Task: estimate the DD-PBE0 on HSE06 geometries result for a vanadium substitutional on gallium in β-gallium oxide (space group C2/m) (charge +1, spin 1/2, on the Ga site with 6 O at a mean 2.00 Å, about Cs symmetry, nucleus: Ga with 4 O at 1.82 to 1.89 Å, 3.34 Å from the atom with the most spin, mean of 2 alike) (remark: the isotropic part lacks core polarization).
Answer: A_iso(⁶⁹Ga) 5.31 MHz and axial hyperfine coupling constant b of ⁶⁹Ga (with A∥ = a + 2b) 0.40 MHz

Q: What does HSE06 give for interstitial Pt in wurtzite GaN (space group P63mc) (charge +1, spin 1/2, about C1 symmetry, nucleus: Ga with 4 N at 1.89 to 2.05 Å and 1 Pt at 2.48 Å, 2.48 Å from the atom with the most spin) (remark: the isotropic part lacks core polarization)?
A: The A_iso(⁶⁹Ga) is -97.6 MHz and the axial hyperfine coupling constant b of ⁶⁹Ga (with A∥ = a + 2b) is -2.53 MHz.

Q: What does HSE06 give for Zn on Ga's site next to Zn on Ga's site in zinc-blende GaP (space group F-43m) (charge -1, spin 1/2, about C2v symmetry, nucleus: Ga with 4 P at 2.32 to 2.37 Å, 2.32 Å from the atom with the most spin, mean of 2 alike) (remark: probably depends on the cell's size; the isotropic part lacks core polarization)?
A: The A_iso(⁶⁹Ga) is -38.7 MHz and the axial hyperfine coupling constant b of ⁶⁹Ga (with A∥ = a + 2b) is -0.85 MHz.